DFT results

| Crystal | Symmetry | System | Functional | Remark | Result | lab value |
|---|---|---|---|---|---|---|
| BCl3 adsorbed on the clean AlN(10-10) surface | - | intact molecule, surface coverage 1.08 nm^-2 | ωB97M-V//r2SCAN+rVV10 | not checked against measurements; at best metastable, as a reacted form is lower in r2SCAN+rVV10 | adsorption energy (negative if bound) -0.84 eV | - |
| T-phase (P4mm) KNbO3 (001) layer between two grounded Ag (001) contacts | - | 16 cation planes thick, ending in NbO2 below and KO above, fcc Ag strained to fit the film, abrupt single-domain model, polarized toward the top interface, reached by spontaneous reversal from the opposite polarity, at the interface that the polarization points toward | r2SCAN+rVV10 | not checked against measurements | height of the first electrode layer above the film's outermost cations 2.90 Å; buckling of the first electrode layer 0.31 Å; σ_Bader (electrode half next to the interface) 0.16 e/nm²; average Bader charge per O atom in the film's outermost O layer -1.15 e; furthest extent of the film's oxygen beyond its last cation layer towards the electrode -0.03 Å | - |
| reactant complex of the gas-phase protolysis SiH3N(CH3)2 + HCOOH → SiH2(N(CH3)2)(OCHO) + H2 | - | S = 0 | r2SCAN-D4//ωB97X-D3(BJ) | not checked against measurements | relative enthalpy at 298 K (vs. separated reactants) -40.9 kJ mol⁻¹ | - |
| Hf0.5Zr0.5O2 (Pca2₁) doped with Ge at 6.25% of the cation sublattice | - | biaxially strained (-2%) (111) film, one Hf15Zr15Ge2O64 special quasi-random supercell, monodomain state, direction 1 the long axis and direction 3 the polar axis, with P measured from fluorite | LDA | not checked against measurements | elastic stiffness constant C44 84 GPa; elastic stiffness constant C55 86 GPa; elastic stiffness constant C66 129 GPa | - |
| underdense amorphous InGaZnO4 of density 5.24 g/cm³ | - | Zn atom (bonded to 4 O; 3.67 Å from the defect) at an O vacancy holding one H (charge +1; as H on metal; the missing O was bonded to 2 In and 2 Zn; nearest metals Zn at 1.7 Å, In at 2.3 Å, Zn at 2.4 Å, In at 2.8 Å and Zn at 4.3 Å) | r2SCAN | not checked against measurements; a learned potential made the glass; includes a lasting rearrangement of the glass; without the cell's charged background, about 0.2 eV higher per unit of positive charge; with the core hole its sign may differ | Zn 1s binding energy shift in the initial-state approximation, relative to the Zn mean in the pristine film 0.67 eV; ΔEB(Zn 1s, initial state) with respect to the same site in the defect-free cell 0.00 eV | - |
| Cu2Cd Laves phase | P6_3/mmc, no. 194 | - | r2SCAN | - | a-axis length 4.973 Å; cell length c 8.0022 Å | a = 4.96, c = 7.98 Å (C14) |
| Cl interstitial in amorphous In-Ga-Zn-O (In:Ga:Zn = 1:1:2) | - | form at this site for q = -1: chloride ion, bonds: Cl–Zn 2.37 Å and Cl–In 2.68 Å, EC − EF = 0 eV, reference: ½Cl2 | HISS | a learned potential made the glass; not checked against measurements; one site in one model | formation energy in charge state -1 -2.09 eV | - |
| amorphous In-Ga-Zn oxide (In:Ga:Zn = 4:2:3) | - | O atom (bonded to 2 In, 1 Ga and 1 Zn; 3.32 Å from the defect) at interstitial H (charge -1; as a hydroxyl; nearest metals In at 2.3 Å, Zn at 2.5 Å, In at 2.6 Å, Zn at 2.8 Å and In at 2.9 Å) | HSE06 on r2SCAN geometries | such values missed their lab check; a learned potential made the glass; metals trap two of the electrons, and in HSE06 such forms are almost never as stable as charge +1; includes a lasting rearrangement of the glass | C_Q(¹⁷O) -2.13 MHz | - |
| beta-Ga2O3 | - | oxygen-site silicon, Wyckoff position 4i, 3-fold coordinated by Ga, average bond length 1.87 Å | HSE06 | - | closest silicon–oxygen distance, charge state +4 1.66 Å; displacement of Si from the lattice site in charge state +4 2.46 Å; closest silicon–oxygen distance, charge state +2 1.70 Å; displacement of Si from the lattice site in charge state +2 1.68 Å; closest silicon–oxygen distance, charge state 0 1.79 Å; displacement of Si from the lattice site in charge state 0 0.67 Å | - |
| SiO2 glass with six Si atoms per OH group (represented by Si36O75H6) | - | reaction Si-O + H2O → Si-OH + H-O of one molecule with one Si-O bond, single site chosen for a low-energy product: bond length 1.62 Å, Si under attack with 4 O neighbors, departing O with 2 Si neighbors and a bond angle of 152° | PBE0-D3(BJ) on r2SCAN+rVV10 geometries | the glass is a bond-switching model | calculated electronic gap of the cell at k = 0 before the gas molecule enters 8.32 eV; calculated Γ–Γ gap of the periodic cell at the reactant-complex geometry 8.11 eV; calculated electronic gap of the cell at k = 0 in the transition state (TS) 7.95 eV; calculated band gap Eg of the simulation cell (Γ point, product) 8.22 eV | - |
| gaseous SnCl3(NMe2) | - | name: trichloro(dimethylamido)tin | ωB97M-V without VV10//ωB97X-D3(BJ) | - | permanent dipole moment 2.72 D | - |
| Pca21-phase Hf0.5Zr0.5O2 with yttrium on 6.25% of its cation sites, 1.56% of its O sites vacant to compensate and a further 3.12% vacant without compensation | - | zero stress, single Hf15Zr15Y2O61 SQS, homogeneous polarization switching via the tetragonal phase | LDA | the same calculation in r2SCAN+rVV10 missed its lab check; real films switch at far lower fields | homogeneous-switching coercive field from the path's steepest slope, forward 9.1 MV/cm; backward-switching intrinsic Ec, from the steepest gradient of the energy–polarization path 7.1 MV/cm | - |